Calculated properties

| crystal | space group | theory | cell volume per atom [Å3/atom] |
|---|---|---|---|
| cubic MnZrF6 | Fm-3m | r2SCAN+U | 18 |